Simulation summary

Calculations on Cl_i at the undissociated 60° dislocation core in Si [Fd3̄m, no. 227] (Burgers vector 1/2⟨110⟩, line along ⟨110⟩, glide plane (111), core structure: glide set, with a 5/7 ring and its core atoms paired along the line, one defect per 15.4 Å of line) with DFT-r2SCAN yield a distance from Cl to its nearest atom (at the core, charge +1) of 2.23 Å, a Löwdin charge of Cl (at the core, charge +1) of -0.06 e, a distance of its best site from the core's centre (charge +1) of 2.6 Å and an excess Voronoi volume of its best site in the clean core (charge +1) of 7.3 %.